Ir(001) top electrode / P4mm BaTiO3(001) / SrO-terminated SrRuO3(001) bottom electrode stack under short-circuit conditions, 17 cation planes thick, ending in TiO2, cubic perovskite SrRuO3 and fcc Ir strained to fit the film, abrupt single-domain model, polarized away from the top interface, reached by spontaneous reversal from the opposite polarity, at the interface that the polarization points toward by r²SCAN+rVV10 (remark: not checked against measurements) -> areal density of contacts from the film's Ti to the electrode's Sr 25.4 per nm², shortest length of contacts from the film's Ti to the electrode's Sr 3.41 Å, mean length of contacts from the film's Ti to the electrode's Sr 3.41 Å, areal density of contacts from the film's Ba to the electrode's Sr 6.4 per nm², shortest length of contacts from the film's Ba to the electrode's Sr 3.99 Å, mean length of contacts from the film's Ba to the electrode's Sr 3.99 Å